{"compound": "perovskite CaTiO3 with 1 C for Ti in 8 formula units", "system": "stress-free, space group P1, pseudocubic axes a ≤ b ≤ c, single domain at 0 K and fixed strain", "method": "PBEsol", "remark": "the same calculation in r2SCAN+rVV10 missed its lab check; the cell is polar, so this may be a frozen ferroelectric's response; r2SCAN+rVV10 overestimates undoped CaTiO3's permittivity", "mean static permittivity": 96.7, "static permittivity along a": 80.8, "static permittivity along b": 102, "static permittivity along c": 108}
{"compound": "HfO₂ in the tetragonal P42/nmc phase with 6.25% magnesium and 12.5% niobium substitution on the cation sublattice", "system": "relaxed lattice parameters and positions (zero stress), one Hf₂₆Nb₄Mg₂O₆₄ SQS, no configurational averaging", "method": "LDA", "remark": "the same calculation in r2SCAN+rVV10 missed its lab check; the tetragonal cell is distorted, and is tetragonal only on average; the cell is held, and may deform if free", "mean static permittivity (at fixed strain)": 44.0, "lowest principal static permittivity (at fixed strain)": 19.6, "middle principal static permittivity (at fixed strain)": 52.1, "highest principal static permittivity (at fixed strain)": 60.3}
{"compound": "rutile TiO₂ supercell (16 formula units) with 1 In and 1 V substituting for Ti atoms", "system": "lowest-energy config. found, zero-stress cell, s.g. Cm, ideal-rutile axes a ≤ b, monodomain, const. strain, 0 K", "method": "r2SCAN+rVV10 with PBEsol's Born charges and ε∞", "remark": "this method missed its lab check; the cell is polar, so this may be a frozen ferroelectric's response; undoped rutile TiO2 comes out much too soft", "mean static permittivity": 183, "static permittivity along a": 150, "static permittivity along b": 150, "static permittivity along c": 248}
{"compound": "P42/nmc tetragonal ZrO₂, Y on 12.5% of cation sites, compensating O vacancies on 3.12% of O sites", "system": "epitaxially strained to the (001) plane of the polar phase at -2% biaxial strain, in its own lowest-energy orientation, single Zr₂₈Y₄O₆₂ SQS", "method": "r2SCAN+rVV10", "remark": "this method missed its lab check", "mean static permittivity (at fixed strain)": 32.2, "static permittivity normal to the film (at fixed strain, with its fourfold axis along the film's normal)": 24.2, "lowest principal static permittivity (at fixed strain)": 24.2, "middle principal static permittivity (at fixed strain)": 33.9, "highest principal static permittivity (at fixed strain)": 38.4}